monoclinic zirconia, complex of a C-for-O substitution and a Si-for-Zr substitution, charge -1, spin 1/2, on the O site with 4 Zr at a mean 2.21 Å, about C1 symmetry, nucleus: Zr with 6 O at 2.04 to 2.30 Å and 1 C at 2.38 Å, 2.38 Å from the atom with the most spin
functional: PBEsol on HSE06 geometries
remark: this charge is never the stable one; the isotropic part is numerically unsure by about 3 MHz; the isotropic part lacks core polarization
isotropic component of the ⁹¹Zr hyperfine tensor: -51.3 MHz